Calculated properties

We ran PET-OMAD-S (machine-learned potential) on N6Ti5Zr (C2/m, no. 12) (+2.4% uniaxial strain along [010]) and found that its E(ε) − E(0) is 5.675 meV atom⁻¹ and its applied uniaxial stress (σ > 0 for tension) is 7.705 GPa. We ran r²SCAN+D3(BJ) on Hf2Se4Te2Ti (P3m1, no. 156) (+0.8% biaxial strain in the (0001) plane) and found that its E(ε) − E(0) is 1.232 meV atom⁻¹ and its average in-plane stress (tensile positive) is 1.012 GPa. When GeSi2Sn (P-6m2, no. 187) (-1.2% biaxial strain in the (0001) plane) is calculated with PET-MAD-S 1.6 (machine-learned potential), the E(ε) − E(0) is 3.227 meV atom⁻¹ and the average in-plane stress (tensile positive) is -1.802 GPa. We ran PET-OMat-S (machine-learned potential) on CoIrRuTa (Pmmm, no. 47) (+0.8% uniaxial strain along [100]) and found that its E(ε) − E(0) is 0.604 meV atom⁻¹ and its applied uniaxial stress (σ > 0 for tension) is 1.722 GPa. When GeSn (Pmma, no. 51) (+2.25% shear strain between [100] and [010]) is calculated with GGA-PBE, the E(ε) − E(0) is 0.959 meV atom⁻¹ and the shear component of the stress tensor is 0.445 GPa. When Pb7SSe3Te3 (Cm) (+3% shear strain between [100] and [010]) is calculated with LDA (remark: doubtful: the cells may differ in a second way, such as a distortion that only some of them made, so their differences needn't come from the stated change), the E(ε) − E(0) is -0.470 meV atom⁻¹ and the shear component of the stress tensor is 0.426 GPa. When Hf3N4Ti (P21/m, no. 11) (-1.2% biaxial strain in the (100) plane) is calculated with PET-OMat-S (machine-learned potential), the E(ε) − E(0) is 4.890 meV atom⁻¹ and the average in-plane stress (tensile positive) is -5.970 GPa. We ran LDA on Sn4S2SeTe (Pm) (-1.5% biaxial strain in the (001) plane, other dimensions held) and found that its E(ε) − E(0) is 3.744 meV atom⁻¹ and its average in-plane stress (tensile positive) is -1.606 GPa. We ran GGA-PBEsol on ClIn (Cmcm, no. 63) (+1.2% uniaxial strain along [010]) and found that its E(ε) − E(0) is 0.222 meV atom⁻¹ and its applied uniaxial stress (σ > 0 for tension) is 0.252 GPa. We ran GGA-PBEsol on Si3GeN4SeO (P1) (-0.75% biaxial strain in the (100) plane) and found that its E(ε) − E(0) is 1.509 meV atom⁻¹ and its average in-plane stress (tensile positive) is -2.408 GPa. When 3C-CSi (F-43m, no. 216) (-1% biaxial strain in the (001) plane) is calculated with non-SCC DFTB (tight binding), the E(ε) − E(0) is 3.015 meV atom⁻¹ and the average in-plane stress (tensile positive) is -4.681 GPa. When Al3NiRu2 (Cmmm, no. 65) (+0.75% biaxial strain in the (001) plane) is calculated with SevenNet-l3i5 (machine-learned potential), the E(ε) − E(0) is 1.280 meV atom⁻¹ and the average in-plane stress (tensile positive) is 2.040 GPa. We ran MACE-MPA-0 (machine-learned potential) on GeSiTi2 (Pmmm, no. 47) (+1.6% uniaxial strain along [100]) and found that its E(ε) − E(0) is 1.174 meV atom⁻¹ and its applied uniaxial stress (σ > 0 for tension) is 1.568 GPa. When tetragonal O3RuSr (I4/mcm, no. 140) (+3% uniaxial strain along [001], other dimensions held) is calculated with PET-OMat-S (machine-learned potential), the E(ε) − E(0) is 8.458 meV atom⁻¹ and the applied uniaxial stress (σ > 0 for tension) is 6.967 GPa. When BN2Sc (Cm, no. 8) (+2.4% biaxial strain in the (100) plane, other dimensions held) is calculated with GGA-PBEsol, the E(ε) − E(0) is 15.63 meV atom⁻¹ and the average in-plane stress (tensile positive) is 10.50 GPa. When CuAu-ordered AlGaAs2 (P-4m2) (+0.5% uniaxial strain along [100]) is calculated with LDA, the E(ε) − E(0) is 0.190 meV atom⁻¹ and the applied uniaxial stress (σ > 0 for tension) is 0.566 GPa. When a two-dimensional crystal of MoSe2 (-1.2% uniaxial strain in its plane, at right angles to a shortest lattice vector) is calculated with GGA-PBEsol, the E(ε) − E(0) is 1.741 meV atom⁻¹ and the uniaxial stress (tension positive) is -1.411 N/m. When S2SeSn3 (P-3m1, no. 164) (+3.6% shear strain between [0001] and [1-100]) is calculated with GGA-PBE, the E(ε) − E(0) is 4.790 meV atom⁻¹ and the shear component of the stress tensor is 1.659 GPa. When wurtzite SZn (P63mc, no. 186) (-2.4% biaxial strain in the (11-20) plane) is calculated with PET-OMat-S (machine-learned potential), the E(ε) − E(0) is 9.727 meV atom⁻¹ and the average in-plane stress (tensile positive) is -3.129 GPa. When Al5Ni (C2/m, no. 12) (+1.5% biaxial strain in the (001) plane) is calculated with EAM (force field), the E(ε) − E(0) is 3.189 meV atom⁻¹ and the average in-plane stress (tensile positive) is 2.278 GPa. We ran EAM (force field) on Al3Zr4 (P6/mmm, no. 191) (+1.2% biaxial strain in the (0001) plane) (remark: doubtful: it relaxed to a cell whose proportions differ from the given one's by over 8%) and found that its E(ε) − E(0) is 3.141 meV atom⁻¹ and its average in-plane stress (tensile positive) is 2.017 GPa. When Ga2In2SSe3 (P3m1, no. 156) (-2% uniaxial strain along [11-20]) is calculated with PBEsol+D3, the E(ε) − E(0) is 2.267 meV atom⁻¹ and the applied uniaxial stress (σ > 0 for tension) is -1.451 GPa. We ran r²SCAN on Ag2CO3 (P21/m, no. 11) (-1.6% uniaxial strain along [010]) and found that its E(ε) − E(0) is 1.036 meV atom⁻¹ and its applied uniaxial stress (σ > 0 for tension) is -1.525 GPa. We ran PET-OMAD-S (machine-learned potential) on monoclinic Ba2BiO6Ta (-0.5% biaxial strain in the (001) plane) and found that its E(ε) − E(0) is 0.443 meV atom⁻¹ and its average in-plane stress (tensile positive) is -0.905 GPa.